adsorbed Ru cluster of 4 atoms on alpha-cristobalite SiO2 (101) having 4.9 NH2 sites per nm², best structure from the search, no reaction with the substrate / DFT (PBEsol) (remark: the same calculation in r2SCAN+rVV10 missed its lab check; may include a change of the surface itself; an atom lies within the surface; includes the cost of raising sunken adatoms to the surface; the surface is metastable, as it has a lower form; the flat form isn't level) / binding energy per atom relative to isolated adatoms (positive = bound): 1.05 eV
anatase TiO2, Fe atom occupying a Ti lattice site (Fe_Ti) / r²SCAN with HSE06 band edges (remark: a further charge may be stable; this method missed its lab check) / upper limit of the stable charge-state range: 1 e
indium zinc oxide (amorphous, 5 In per 1 Zn), In atom (bonded to 6 O at 2.07 to 2.58 Å), quenched, defect-free, sample ID 2 / LAK on r²SCAN geometries (remark: such values missed their lab check, which had only other elements; a learned potential made the glass) / ¹¹⁵In nuclear quadrupole coupling constant (C_Q): 289 MHz
Ag, substitutional Re (Re_Ag) / RPBE (remark: the same calculation in PBEsol missed its lab check) / trace of the relaxation volume tensor: -4.4 Å^3 / rate of change of formation energy with (111) in-plane biaxial tensile strain: 23 meV/% / strain derivative of the defect formation energy under uniaxial tension along [100]: 3 meV/%
the gas-phase reaction Nb(OtBu)5 → Nb(OH)(OtBu)4 + Me2C=CH2 / ωB97M(2)//ωB97M-V (remark: not checked against measurements) / Δ‡H at 298 K (one step): 200.5 kJ/mol
H:Si(110) surface, neutral Sn atom on Si's site, lateral cell size 1.25 nm² / RPBE//r²SCAN+rVV10 (remark: r2SCAN+rVV10 missed its lab check) / segregation energy from the sixth atomic layer to the top atomic layer (negative if favourable): 0.04 eV / segregation energy from the sixth atomic layer to the second atomic layer (negative if favourable): -0.10 eV / segregation energy from the sixth atomic layer to the third atomic layer (negative if favourable): -0.02 eV / segregation energy from the sixth atomic layer to the fourth atomic layer (negative if favourable): -0.01 eV
H-covered Si(100)-p(2×1) with all dimers doubly occupied (one H per dimer Si), Sn atom (in Cl3Sn; bonded to 3 Cl, and to Si of the surface) of reacted SnCl4 (split into Cl3Sn (on Si) and Cl (on Si)), θ = 0.85 nm⁻² / PBEsol ΔSCF on r²SCAN+rVV10 geometries (remark: its lab check passed, but had no case like this; its calibration, in a metal, may not carry over; other products may be lower) / binding energy E_b of the tin 3d5/2 level with respect to the vacuum level of the surface without adsorbates (calibrated to one measured line): 491.33 eV
substitutional chlorine impurity (Cl_O) in an amorphous oxide of In and Zn in the atomic ratio 2:1, averaged over sites / HISS (remark: a learned potential made the glass; not checked against measurements; the sites that gave a value needn't be typical) / reaction energy E_r for occupying the vacant O site from ½Cl2 (charge state going from 0 to +1, electron chemical potential at the CBM, negative if downhill): -2.04 eV
As-substituted Al3Ta(110) (Al-terminated, one Al → As, site depth 1.1 Å) / r²SCAN+rVV10 on rescaled rev-vdW-DF2 geometries (remark: the same calculation in rev-vdW-DF2 missed its lab check on pure metals) / energy change on replacing one aluminum atom with arsenic drawn from gaseous AsH3 less 3/2 H2, the removed atom going to solid aluminum: -0.09 eV / E_seg (vs. equivalent site 4.0 Å deep, negative when this site is preferred): -0.45 eV
amorphous InGaZnO_x (In/Ga/Zn molar ratio 3/1/1), Zn atom (bonded to 4 O; 3.27 Å from the defect) at an O vacancy holding two H (charge 0; as two H on metals; the missing O was bonded to 3 In and 1 Ga; nearest metals Ga at 1.8 Å, In at 2.3 Å, In at 2.7 Å, In at 2.7 Å and In at 3.4 Å) / HSE06 on r²SCAN geometries (remark: such values missed their lab check; a learned potential made the glass) / ⁶⁷Zn quadrupole coupling constant (C_Q): 29.3 MHz
cubic BAs, F interstitial defect (F_i), [defect] = 1×10²⁰ cm⁻³, q = -1, ignoring scattering from mobile carriers / r²SCAN + T-matrix and Boltzmann transport (remark: this method missed its lab check on dopants that give free carriers) / κ_L at 200 K: 369 W m-1 K-1 / κ_L at 400 K: 240 W m-1 K-1 / κ_L at 600 K: 180 W m-1 K-1
Ru2Si (Pnma), free-standing 0.62 nm thick (001) film, 10 atomic layers, both faces Si-terminated and cut 0.24 Å above the next Ru layer, 300 K, current along [010] / PBEsol + non-self-consistent spin-orbit coupling on rescaled r²SCAN geometries (remark: not checked against measurements) / ballistic Landauer conductance per unit width at μ − E_F = -0.2 eV: 5.15 G₀/nm / ballistic Landauer conductance per unit width at μ − E_F = -0.1 eV: 4.74 G₀/nm / ballistic Landauer conductance per unit width at μ − E_F = +0.1 eV: 6.06 G₀/nm / ballistic Landauer conductance per unit width at μ − E_F = +0.2 eV: 6.47 G₀/nm
4H-SiC, vacancy–Mg complex (v_Si–Mg_Si), 4H polytype, charge +1, spin 3/2, on the quasi-cubic site of Si and the quasi-cubic site of Si, about C1 symmetry, nucleus: Si with 4 C at 1.83 to 1.90 Å, 1.83 Å from the atom with the most spin / r²SCAN on HSE06 geometries (remark: a state with opposed spins is lower; the ground state is unsure) / atomic spin population (Voronoi partitioning): 0.008 electrons
InGaZnO4 in the amorphous state, reaction In-O + H2O → In-OH + H-O of one molecule with one In-O bond, one typical site with d(In–O) = 2.19 Å, CN(attacked In) = 6 O, CN(leaving O) = 4 In, ∠In–O–In = 108°, 112° and 139° to this bond / r²SCAN+rVV10 (remark: this method missed its lab check on reaction energies; a learned potential made the glass; other bonds change too; the search is unsure in glasses with a metal; the attacked bond doesn't fully break) / reaction energy relative to the gas-phase molecule and the pristine glass (negative = exothermic): 0.52 eV
freestanding WSe2 monolayer with adsorbed MoF6, associative (non-dissociative) adsorption at 0.66 nm⁻² / r²SCAN+rVV10 (remark: the gap nearly closes, so it's sensitive to the cell and method) / Bader net charge on the adsorbed molecule or its fragments: -0.23 e / VL shift upon adsorption: 0.48 eV
the reaction Al(C2H5)3Cl* → Al(C2H5)2Cl* + C2H5* on Al/Co-terminated CoAl(110) / optB88-vdW//rev-vdW-DF2 (remark: the same calculation in rev-vdW-DF2 missed its lab check; close to its periodic image, so may depend on the cell's size; the barrier may be too low, as DFT didn't follow the whole path) / activation energy (E_a) relative to the adsorbed reactant state: 0.08 eV
a-In-Ga-Zn-O (In:Ga:Zn = 1:4:1) containing an F_i defect, fluoride when the charge is -1, F bridging Zn, Zn and In at 2.06, 2.14 and 2.20 Å respectively, Fermi level at the CB minimum, μ_F taken from ½F2 / HISS (remark: a learned potential made the glass; not checked against measurements; one site in one model) / formation energy in charge state -1: -3.88 eV
paratellurite (TeO2), Nb atom occupying a Te lattice site (Nb_Te), μ_i = μ_i(pure element) for every species / r²SCAN with HSE06 band edges (remark: not checked against measurements) / midgap formation energy: -5.02 eV / stable charge state q at midgap E_F: 1 e
CoCl adsorbed on Si-terminated CoSi2(111) precovered with 8.1 Cl per nm², lateral cell area: 1.12 nm² / rev-vdW-DF2 (remark: the layer rearranges into a higher form than its reference, and a lower one may exist) / shortest adsorbate-to-substrate Co–Si bond distance: 2.26 Å / shortest cobalt-cobalt bond from adsorbate to surface: 2.65 Å / Co-Cl bond length of the adsorbed species: 2.09 Å
aluminum nitride (AlN) (P6_3mc), (10-10) cleavage through a layer of substitutional Sc on Al sites, wurtzite, 1.62 Sc atoms/nm² (1 per 4 primitive surface cells), charge-neutral supercell, cleaved across an interlayer spacing of 1.79 Å, both faces terminated by Al and N / r2SCAN meta-GGA (remark: on a k-mesh that may miss the band edges) / theoretical E_g with the two halves rigidly pulled apart by 0.25 Å: 4.62 eV / theoretical E_g with the two halves rigidly pulled apart by 0.45 Å: 4.31 eV / theoretical E_g with the two halves rigidly pulled apart by 0.65 Å: 3.94 eV / theoretical E_g with the two halves rigidly pulled apart by 0.9 Å: 3.35 eV / theoretical E_g with the two halves rigidly pulled apart by 1.4 Å: 2.42 eV / theoretical E_g with the two halves rigidly pulled apart by 2.2 Å: 1.75 eV
surface-hydroxylated m-HfO2(001) (7.6 OH_br/nm²), O atom (in C2H3O2; bonded to C; accepting 2 H bonds from O) of reacted acetic acid (split into C2H3O2 (on Hf) and H (on O)), θ = 0.95 nm⁻² / r²SCAN+rVV10 (remark: other products may be lower) / oxygen–carbon bond length: 1.25 Å / shortest d(H···A) of the accepted O–H···A hydrogen bonds: 1.59 Å / perpendicular height above the outermost heavy atom of the adsorbate-free substrate: 2.0 Å
a Ga dangling bond (backed by two As and one O) near the interface of Al2O3 on Ga-terminated GaAs(001), 0.8 Å into the GaAs from interface 1, the upper cation-terminated (001) face of GaAs against Al2O3, total charge 0, reaction: Ga-H → bare Ga + H in a nearby bond / HISS (remark: one path at one site in one model; the bonds that change differ from those named; not checked against measurements) / reaction energy: 1.58 eV
indium gallium oxide (amorphous, 1 In per 1 Ga), In atom (bonded to 6 O; 2.76 Å from the defect) at interstitial H (charge +1; as a hydroxyl; nearest metals Ga at 2.4 Å, In at 2.7 Å, In at 2.8 Å, Ga at 3.1 Å and Ga at 3.3 Å) / LAK on r²SCAN geometries (remark: such values missed their lab check, which had only other elements; a learned potential made the glass) / ¹¹⁵In nuclear quadrupole coupling constant (C_Q): -58 MHz
adsorbed CH2CCH2 on Ru(0001) / rev-vdW-DF2 (remark: this method missed its lab check on binding energies) / harmonic ΔG_ads at 200 °C, 10 Pa: -1.30 eV / harmonic ΔG_ads at 300 °C, 10 Pa: -1.03 eV / harmonic ΔG_ads at 400 °C, 10 Pa: -0.77 eV